DFT results

Within r2SCAN meta-GGA, Cu$_5$In (space group #189) is found to have a C$_{abs}$/V of a small sphere in water (400–700 nm) of 28 μm²/μm³ and a C$_{abs}$/V of a small sphere in water (700–1350 nm) of 1.5 μm²/μm³.
Within r2SCAN+rVV10, K$_3$CeY$_2$Se$_6$ (space group #12) is found to have an average Bader charge of K of 0.80 e, an average Bader charge of Ce of 1.81 e, an average Bader charge of Y of 1.98 e and an average Bader charge of Se of -1.36 e.